First-principles data

germanium, lattice vacancy, at the measured lattice, charge -1, spin 1/2, about Cs symmetry, nucleus: Ge with 4 Ge at 2.45 to 2.49 Å, 2.49 Å from the atom with the most spin, mean of 2 alike by r2SCAN on HSE06 geometries (remark: probably depends on the cell's size; sensitive to the k-mesh; rough, as it's sensitive to the k-mesh; the isotropic part lacks core polarization) -> isotropic ⁷³Ge hyperfine coupling a -6.95 MHz, axial ⁷³Ge hyperfine coupling b (A∥ = a + 2b) -2.10 MHz
zinc-blende Si0.5Ge0.5, interstitial Fe atom, an ordered alloy, charge 0, spin 1, about Td symmetry, nucleus: Ge with 4 Si at 2.40 Å, 4.8 Å from the atom with the most spin, mean of 4 alike by DD-PBE0 on HSE06 geometries (remark: the isotropic part lacks core polarization) -> isotropic ⁷³Ge hyperfine coupling a 3.60 MHz, axial ⁷³Ge hyperfine coupling b (A∥ = a + 2b) -0.09 MHz
quartz-type germanium oxide, vacancy on the Ge sublattice, charge -1, spin 1/2, about C1 symmetry, nucleus: Ge with 4 O at 1.73 to 1.74 Å, 4.42 Å from the atom with the most spin by r2SCAN on HSE06 geometries (remark: this charge is never the stable one; the isotropic part lacks core polarization) -> isotropic ⁷³Ge hyperfine coupling a 1.10 MHz, axial ⁷³Ge hyperfine coupling b (A∥ = a + 2b) 0.04 MHz